DFT results

wurtzite-derived magnesium germanium nitride(0 1 0) (slab thickness = 10.0 Å) was studied in DFT (PBE), where its surface energy σ equals 1.6 J m-2.
Substitutional Ti on the Nb site (Ti_{Nb}) in tetragonal Ta₂NbC₂Si (space group I4mm, No. 107) (on 1 of 5 sublattice sites) was studied in DFT (PBE), where its a equals 3.080 Å, its lattice parameter c equals 17.78 Å, its ⟨dNN⟩ (dopant site, 5-fold coordination) equals 2.152 Å and its lattice volume change on a per-atom basis equals -0.582 %.
The (111) surface of YPb3 (space group Pm-3m) (11.3 Å film) was studied in DFT (r2SCAN), where its surface energy σ equals 0.4 J m-2.
A neutral vacant Ta site (Va_{Ta}) in tetragonal tantalum monocarbide (space group I4/mmm, No. 139) (32-atom supercell at -1.6% equibiaxial strain parallel to (001), C-rich growth conditions) was studied in MACE-MPA-0 (machine-learned potential), where its E_form equals 2.4 eV.
The (111) surface of CaCl2 (space group Fm-3m) (11.5 Å film) was studied in PW91 (remark: doubtful: it includes the strain energy of another functional's geometry), where its surface energy σ equals 0.1 J m-2.
rhombohedral CaHgF₂I₂(11-20) (space group R-3m, No. 166) (slab thickness = 7.8 Å) was studied in WC, where its CBM depth below vacuum equals 3.9 eV.
Within DFT (PBE), the (11-20) surface of Co2AlSi2 (space group P-3m1) (3.9 Å film) is found to have a work function φ of 4.6 eV.
A neutral vacant Si site (Va_{Si}) in tetragonal Ge₂SiN₄ (space group I-42d, No. 122) (vs. pure elements, 28 atoms/cell) was studied in DFT (PBEsol), where its E_form equals 10.8 eV.
Within HSE03, monoclinic palladium diantimonide(0 0 1) (space group C2/c, No. 15) (slab thickness = 15.0 Å) is found to have a calculated energy band gap of 0.0 eV. In experiments on bulk PdSb2 (Pa-3), the band gap is 0 eV (a metal, no gap).
monoclinic Ga₃Te₂Se (space group Cm, No. 8) was studied in PET-OMat-S+D3(BJ) (machine-learned potential), where its frequency of the lowest Γ-point optical mode (negative values denote imaginary frequencies) equals 37.57 cm-1.
Within DFT (r2SCAN), the (11-20) surface of NiAs-type CrTe (space group P63/mmc) (10.1 Å film) (remark: doubtful: it includes the strain energy of another functional's geometry) is found to have a surface energy σ of 0.6 J m-2.
rhombohedral TiCrCN(11-20) (space group R3m, No. 160) (slab thickness = 5.9 Å) was studied in MACE-MPA-0 (machine-learned potential) (remark: not the ground state), where its surface energy σ equals 2.3 J m-2.
Within DFT (PBE), tetragonal B₂Te₅(1 0 0) (space group I4/m, No. 87) (slab thickness = 4.0 Å) is found to have a work function φ of 5.2 eV.
monoclinic TaNb₃Ge₂Se₂ (space group C2, No. 5) was studied in WC, where its ΔHf equals -0.5 eV atom⁻¹.
Within DFT (PBEsol), substitutional Ge on the Si site (Ge_{Si}) in β-silicon nitride (on 1 of 12 sublattice sites) is found to have a substitutional energy of 2.5 eV.
Within DFT-LDA, monoclinic TiHf₂NbO₈ (space group C2/m, No. 12) is found to have a ΔHf of -3.4 eV atom⁻¹.
monoclinic Cu₂Al₃(0 1 0) (space group C2/m, No. 12) (slab thickness = 13.1 Å) was studied in DFT (r2SCAN), where its calculated energy band gap equals 0.0 eV.
tetragonal Ga₃SbS₄ (space group I4/mmm, No. 139) was studied in DFT (PBE), where its a equals 5.468 Å, its lattice parameter c equals 10.87 Å, its density equals 4.690 g cm⁻³, its avg. NN distance rNN equals 2.710 Å and its minimum interatomic distance equals 2.691 Å.
Within DFT (PBE), CuAl2-type Ta₂Ni is found to have a N(E) within ~0.2 eV of EF of 1.000 states/eV per atom.
Within DFT (r2SCAN), cubic ordered AlAs₀.₂₅P₀.₇₅ (space group P-43m, No. 215) is found to have an atomic volume of 21 Å3/atom.
The (100) surface of Ga5AsSb4 (space group Imm2) (8.7 Å film) was studied in WC, where its ionization potential (IP) equals 4.5 eV.
rhombohedral InGaSbAs(11-20) (space group R3m, No. 160) (slab thickness = 8.6 Å) was studied in DFT (PBEsol), where its ionization potential (IP) equals 4.8 eV.
Within DFT-LDA, orthorhombic Y₄S₅O (space group P2₁2₁2, No. 18) (remark: doubtful: it includes the strain energy of another functional's geometry) is found to have a ΔHf of -2.5 eV atom⁻¹.
Sn substituting for In in InSb (space group P3m1) (1 in 18) was studied in MACE-MPA-0+D3(BJ) (machine-learned potential), where its substitutional energy equals 0.5 eV.